Calculated properties

When ReCs2ClF6 (No. 12) is calculated with r2SCAN, the other spins edge below the valence band top is 0.33 eV and the other spins edge above the conduction band bottom is 0.83 eV. When Ba4CuRe2O12 (C2/m) is calculated with r²SCAN+U, the other spins edge below the valence band top is 0.01 eV and the other spins edge above the conduction band bottom is 0.20 eV.